crystal	symmetry	method	enthalpy of formation [eV atom⁻¹]
Y4Bi3Te	No. 166	r2SCAN+rVV10	-1.26
LiY6Ni2	No. 71	DFT (PBEsol)	-0.18
chalcopyrite LiAlTe2	-	r2SCAN+rVV10	-0.83
Sr5Tl3	No. 140	r2SCAN meta-GGA	-0.41
BaCu4TiO(PO4)4	P4212	r2SCAN+U	-2.28
NdTaO4	No. 14	HSE06 hybrid DFT	-3.32
TlIBr	No. 52	r2SCAN+rVV10	-0.58
Sc2NiGaGe5	No. 38	r2SCAN meta-GGA	-0.45
ZnAlAsS	No. 156	r2SCANh	-0.83
CdIn4P4S	R3m	r2SCAN+rVV10	-0.43
KTbTe4	P4/nbm	HSE06 hybrid DFT	-1.09
Ta2AsO6F	No. 74	r2SCAN meta-GGA	-2.40